First-principles data

Ba₄AsSe₃ [Pm3̄m]
functional: r²SCAN+rVV10
total magnetic moment per atom: 0.12 μ_B/atom

UCaBa₂O₆ [C2/m]
functional: r2SCAN meta-GGA
closest U–O contact distance: 2.08 Å
closest Ca–O contact distance: 2.32 Å
closest Ba–O contact distance: 2.68 Å

Al₂Ca₃Sb₄ [Pnnm]
functional: r²SCAN+rVV10
Al 3p electron count per atom (filled states): 2.0
Sb 5s electron count per atom (filled states): 1.6
band center ε_5s − E_VBM of occupied Sb states: -9.39 eV
Sb 5p electron count per atom (filled states): 4.3
band center ε_5p − E_VBM of occupied Sb states: -2.42 eV

C₁₇H₁₄N₂O [P1̄]
functional: r²SCAN+rVV10
second-order elastic constant C24: 0.4 GPa
second-order elastic constant C25: 0.7 GPa
second-order elastic constant C26: -0.9 GPa
second-order elastic constant C34: 1.3 GPa
second-order elastic constant C35: -1.6 GPa
second-order elastic constant C36: 1.0 GPa

Ga₂IrRhTi₂Li₂ [P4̄m2]
functional: r2SCAN meta-GGA
μ0M: 0.17 T
degree of spin polarisation at the Fermi energy: -30 %

YGeCl₅ [C2/c]
functional: r²SCAN+rVV10
average Y Bader charge: 2.19 e
average Ge Bader charge: 1.20 e
average Cl Bader charge: -0.68 e

SrPd4SbAs2 [P4/mmm]
functional: r2SCAN meta-GGA
As–As nearest-neighbor distance: 2.53 Å
closest Pd–As contact distance: 2.54 Å
closest Pd–Sb contact distance: 2.68 Å
closest Sr–Pd contact distance: 3.35 Å

La2Pd6Au [P-3m1]
functional: r2SCAN meta-GGA
reflectance at 450 nm: 49 %
reflectance at 550 nm: 51 %
reflectance at 633 nm: 56 %
reflectance at 650 nm: 56 %

CoBaP [Cmce]
functional: r2SCAN meta-GGA
bulk modulus K: 67 GPa

PbFCl-type yttrium sulfofluoride
functional: r2SCAN meta-GGA
Pugh's ductility index (B/G): 1.87
longitudinal wave speed cL: 6.39 km/s
transverse sound velocity: 3.57 km/s
average acoustic velocity: 3.98 km/s
Debye temperature TD: 468 K
κL,min: 1.2 W/(m K)

InPdPt₂ [I4̄m2]
functional: r2SCAN meta-GGA
CIE 1976 lightness: 81
CIE 1976 a* coordinate: -1
color parameter b*: 2
C*ab: 2

Pd3Au8 [C2/m]
functional: r2SCAN meta-GGA
PDOS(EF) of palladium 4d orbitals per eV per atom of Pd: 0.29
PDOS(EF) of gold 5d orbitals per eV per atom of Au: 0.075

BaAgMgF6 [C2/m]
functional: r2SCAN meta-GGA
second-order elastic constant C11: 104 GPa
second-order elastic constant C12: 50.8 GPa
second-order elastic constant C13: 38.5 GPa
second-order elastic constant C22: 120 GPa
second-order elastic constant C23: 47.7 GPa
second-order elastic constant C33: 51.9 GPa

americium(II) bromide [Pnma]
functional: r²SCAN+rVV10
average Am Bader charge: 1.48 e
average Br Bader charge: -0.74 e

Ru₃Ni₃V₂ [Pmmm]
functional: r2SCAN meta-GGA
bulk modulus K: 268 GPa

PtCs₂C₂ [P3̄m1]
functional: r2SCAN meta-GGA
splitting of the top two valence bands: 0.00 eV

ZnAgTlF₆ [P3̄1c]
functional: r2SCAN meta-GGA
ab-plane hole mass: 5.2 m_e
hole effective mass along the c axis: 4.9 m_e

Ir₂MnW [I4/mmm]
functional: r2SCAN meta-GGA
formation energy from the elements: -0.33 eV/atom

Bi₃Sc₅S [P6₃/mcm]
functional: r2SCAN meta-GGA
S 3p electron count per atom (filled states): 4.8
normalized first moment of the occupied S 3p projected density of states about EF: -5.21 eV

CeOF [P4/nmm]
functional: r²SCAN+U
ab-plane hole mass: 14 m_e

Ti₃Er₂Si₄ [P4₁2₁2]
functional: r2SCAN meta-GGA
interband contribution to ε2 at 0.5 eV: 68
interband contribution to ε2 at 0.75 eV: 42
interband contribution to ε2 at 1 eV: 25
interband contribution to ε2 at 1.25 eV: 18
interband contribution to ε2 at 1.5 eV: 19
interband contribution to ε2 at 2 eV: 17

VHBr₄ [C2/c]
functional: r²SCAN+U+rVV10
closest H–Br contact distance: 1.71 Å
closest V–Br contact distance: 2.51 Å

OsGdSr₂O₆ [C2/m]
functional: r2SCAN meta-GGA
splitting between the top valence band and the next same-spin band: 0.15 eV

MoTa₂Zr [Immm]
functional: r2SCAN meta-GGA
dip position in the reflection spectrum: 520 nm
dip reflectance: 50 %